| crystal | space group | system | functional | remark | substitution energy [eV] |
|---|---|---|---|---|---|
| La4PdAg3 | P4/mmm, #123 | silver-site lithium (Li_Ag) (14-fold site), 1-in-12 replacement | r2SCAN+D3(BJ)-ATM+SOC | doubtful: it includes the strain energy of another functional's geometry | 0.57 |
| Sr2Pd4Sn3As | P-4m2, #115 | palladium-site silver (Ag_Pd) (site 3 of 3), 1-in-16 replacement | r2SCAN+rVV10 | doubtful: it includes the strain energy of another functional's geometry | 1.01 |
| Zr2TiNi4Sb4 | I-42m, #121 | antimony-site lead (Pb_Sb) (site 1 of 2), 1-in-12 replacement | r2SCAN meta-GGA | - | 1.61 |
| LiNbO3-type ZnSnO3 | - | tin-site palladium (Pd_Sn), 1-in-8 replacement | DFT (PBEsol) | - | 4.22 |
| LaY2Ga6 | P-31m | Sn substituting for Ga, 1 in 18 | HSE06 hybrid DFT | - | 0.27 |
| VW | Pm-3m, #221 | vanadium-site titanium (Ti_V), 1-in-16 replacement | AM05 | doubtful: it includes the strain energy of another functional's geometry | 0.46 |
| PtAg3 | Pm-3m, #221 | silver-site gold (Au_Ag), 1-in-24 replacement | r2SCAN meta-GGA | - | -0.11 |
| Ca2Au4AgAl3 | C222, #21 | aluminum-site indium (In_Al) (5-fold site), 1-in-9 replacement | PET-MAD-S 1.6 (machine-learned potential) | - | 0.49 |
| B4 MgSe | - | magnesium-site gallium (Ga_Mg), 1-in-24 replacement | HSE06 hybrid DFT | - | 2.68 |
| D019 Ni3Sn | - | tin-site antimony (Sb_Sn), 1-in-6 replacement | TM | doubtful: it includes the strain energy of another functional's geometry | 0.08 |
| Ac2PH2Br | P-3m1, #164 | bromine-site selenium (Se_Br), 1-in-4 replacement | r2SCAN meta-GGA | - | 1.43 |
| ZrCoSi | P21/m, #11 | silicon-site arsenic (As_Si) (next to 3 Co and 6 Zr), 1-in-12 replacement | r2SCAN-L | doubtful: it includes the strain energy of another functional's geometry | -0.42 |
| Pb7STe6 | P-1, #2 | lead-site aluminum (Al_Pb) (site 4 of 4), 1-in-14 replacement | rev-vdW-DF2 | doubtful: it includes the strain energy of another functional's geometry | 0.47 |
| monazite-type LaAsO4 | - | arsenic-site germanium (Ge_As), 1-in-4 replacement | BEEF-vdW | doubtful: it includes the strain energy of another functional's geometry | 1.10 |
| CdIn2O4 | I41/amd, #141 | indium-site tantalum (Ta_In), 1-in-8 replacement | r2SCAN meta-GGA | doubtful | -1.72 |
| RbMgCrF6 | P312 | Ni substituting for Cr, 1 in 6 | mBEEF | doubtful: it includes the strain energy of another functional's geometry | 4.72 |
| Sc4CuC2Sb | P-6m2, #187 | antimony-site lead (Pb_Sb), 1-in-4 replacement | MACE-MPA-0 (machine-learned potential) | - | 0.48 |
| ordered Ga0.875Al0.125As | Fmm2, #42 | gallium-site silicon (Si_Ga) (site 2 of 3), 1-in-14 replacement | r2SCAN+D3(BJ)-ATM+SOC | doubtful: it includes the strain energy of another functional's geometry | 1.63 |
| MgCoCrS4 | Imma | P substituting for S (next to 2 Co, 1 Cr and 1 Mg), 1 in 16 | SevenNet-l3i5 (machine-learned potential) | - | 0.84 |
| 2Ha-TaSe2 | - | tantalum-site scandium (Sc_Ta), 1-in-8 replacement | PET-OMat-S (machine-learned potential) | doubtful: it includes the strain energy of another functional's geometry | -0.78 |
| In6GaN7 | R-3, #148 | indium-site yttrium (Y_In), 1-in-12 replacement | optB88-vdW | doubtful: it includes the strain energy of another functional's geometry | -4.57 |
| WMo2Ge3Si3 | Cm, #8 | molybdenum-site niobium (Nb_Mo) (next to 6 Ge and 4 Si), 1-in-6 replacement | r2SCAN meta-GGA | doubtful: it includes the strain energy of another functional's geometry | -0.20 |
| La2Ru2CGe2 | C2/m, #12 | lanthanum-site yttrium (Y_La), 1-in-8 replacement | HSE06 hybrid DFT | - | 0.05 |
| Ti8C5 | R-3m, #166 | carbon-site sulfur (S_C) (site 3 of 3), 1-in-10 replacement | DFT (PBEsol) | - | -0.14 |
| MgRuNi2C | P4/mmm | Co substituting for Ru, 1 in 6 | r2SCAN meta-GGA | - | 0.38 |
| GeGa2O4 | Ama2, #40 | oxygen-site nitrogen (N_O) (site 1 of 3), 1-in-24 replacement | r2SCAN meta-GGA | - | 4.53 |
| ordered Hf0.75Ti0.25Se2 | P-3m1, #164 | selenium-site bromine (Br_Se) (site 3 of 4), 1-in-24 replacement | HSE06+D3(BJ) | doubtful: it includes the strain energy of another functional's geometry | -0.30 |
| ordered In0.5Ga0.5N | Cm, #8 | indium-site zinc (Zn_In) (site 2 of 4), 1-in-8 replacement | HSE06 hybrid DFT | doubtful: it includes the strain energy of another functional's geometry | 1.65 |
| K2Li2RhO4 | C2/m, #12 | oxygen-site fluorine (F_O) (3-fold site), 1-in-16 replacement | MS1 | doubtful: it includes the strain energy of another functional's geometry | -1.36 |
| Cu3Au-type TiIr3 | - | titanium-site tungsten (W_Ti), 1-in-8 replacement | TM | doubtful: it includes the strain energy of another functional's geometry | 1.05 |
| Y8Sb3Te4 | C2/m, #12 | antimony-site niobium (Nb_Sb) (site 1 of 2), 1-in-6 replacement | DFT (PBEsol) | - | 4.57 |
| Zr3GeO8 | I-42m, #121 | germanium-site phosphorus (P_Ge), 1-in-4 replacement | r2SCAN+rVV10 | - | 0.69 |